Task: estimate the PET-OMAD-S (machine-learned potential) result for wurtzite SiGe.
Answer: volume 21.2 Å³ per atom

Q: What does MACE-MPA-0 (machine-learned potential) give for KBiHf2O6 in Amm2?
A: The volume is 14.5 Å³ per atom.

Task: estimate the r2SCAN+rVV10 result for tetragonal Mn4SeTe3 in P4mm (biaxial ε_∥ = +0.5%, (001) plane).
Answer: net moment 0.00 μB per atom

Q: What does r2SCAN+rVV10 give for cubic Pt3Ag in Pm-3m (at the lattice parameters of AgAl3) (remark: doubtful)?
A: The mean Fermi velocity is 3.884 10⁵ m/s.

Q: What does MACE-MPA-0+D3(BJ) (machine-learned potential) give for rhombohedral Sc2SrB2O7 in R32?
A: The bulk modulus is 73 GPa.

Task: estimate the DFT-LDA result for hexagonal InCuAgNi3 in P-6m2.
Answer: calculated band gap 0.00 eV

Q: What does DFT (PBE) give for monoclinic AlGa5In2N8 in Cm (+4.5% biaxial (100) strain at constant perpendicular cell length)?
A: The mean electron mass is 0.08 electron masses.

Q: What does r2SCAN meta-GGA give for tetragonal Ta2CdLi2O7 in I4/mmm?
A: The mean electron mass is 0.70 electron masses.